Calculated properties

## (101) surface of α-cristobalite SiO2 with 4.9 Q³ silanols per nm², reaction O-SiH2(NMe2)* + NH3 → O-SiH2(NH2)* + HNMe2 (co-reactant's ligand exchange; following O-H* + SiH2(NMe2)2 → O-SiH2(NMe2)* + HNMe2; the grafted Si is bonded to one O of the surface), lateral cell size 1.63 nm²
HSE06-D3(BJ)//r²SCAN+rVV10 with a ωB97M-V cluster correction results
remark: not checked against measurements
adsorption energy before reaction (negative if bound): -0.59 eV
reaction energy (from the separated reactants to the separated products): 0.13 eV
reaction energy (from the separated reactants to the adsorbed products, before desorption): -0.30 eV
desorption energy of the gaseous product: 0.43 eV

## bare Cu(111), C atom (bonded to 2 H and 2 C; one of 2 alike) of intact adsorbed (di-sec-butylamino)silane, coverage 1.14 per nm²
PBEsol ΔSCF on r²SCAN+rVV10 geometries results
remark: its lab check passed, but had no case like this
core-level C 1s binding energy (from the Fermi level, calibrated to one measured line): 284.60 eV

## gaseous chd, name: 1,3-cyclohexadiene
G0W0@ωB97X-D3(BJ)//ωB97X-D3(BJ) results
binding energy of occupied level 7 (counted from the highest, with levels of like energy grouped): 14.4 eV
binding energy of occupied level 8 (counted from the highest, with levels of like energy grouped): 14.4 eV
binding energy of occupied level 9 (counted from the highest, with levels of like energy grouped): 15.3 eV
binding energy of occupied level 10 (counted from the highest, with levels of like energy grouped): 16.6 eV
binding energy of occupied level 11 (counted from the highest, with levels of like energy grouped): 17.1 eV
binding energy of occupied level 12 (counted from the highest, with levels of like energy grouped): 19.3 eV

## fluorinated rutile TiO2(110), with 5.2 terminal F and 5.2 bridging F per nm², band of the symmetric Ti-F stretch of F bonded to two Ti (mixed with the motion of the slab's own bonds; 6 modes per cell), A_cell = 1.1 nm²
r²SCAN+rVV10 results
remark: not checked against measurements; one of several forms of this termination; less sure, as it couples to atoms that were held
infrared intensity (per cell, field normal to the surface): 70 km/mol